CoSi2 (space group Fm-3m), Ag impurity, rich limits from the elemental reference phases or the onset of spontaneous vacancy formation, neglecting secondary compound phases by optB86b-vdW on r2SCAN geometries (remark: the same calculation in r2SCAN missed its lab check; this route is in doubt) → equilibrium activation energy of diffusion by Co vacancies, from its most stable site (Co-rich) 5.27 eV, equilibrium activation energy of diffusion by Si vacancies, from its most stable site (Co-rich) 2.23 eV, equilibrium activation energy of diffusion by Co vacancies, from its most stable site (Si-rich) 2.82 eV, equilibrium activation energy of diffusion by Si vacancies, from its most stable site (Si-rich) 3.81 eV